With r2SCAN+D3(BJ), we obtain for monoclinic ordered Hg0.6Zn0.4Te(100) (C2, no. 5) (thickness t = 15.0 Å) an E_vac − E_CBM of 4.3 eV.

Calculations on substitutional lead on the aluminum site in perovskite Ti3AlC (1 of 8 replaced) with HSE06 yield an electronic density of states near the Fermi level (within about 0.4 eV) of 0.468 states/eV per atom.